DFT results

rev-vdW-DF2 predicts that the reaction CCHCH(O)CHCC* → CCHCH(O)CCC* + H* on Ru(10-11) (remark: this method missed its lab check) has an activation energy (Ea) relative to the adsorbed reactant state of 1.49 eV.